r²SCAN+rVV10 predicts that KBa6MgBi3Te3 (space group R3) has a calculated energy gap of 1.26 eV. r²SCAN predicts that the Mg-Pt-Tl compound Mg5Pt6Tl (space group P4/nmm) has a calculated energy gap of 0.00 eV.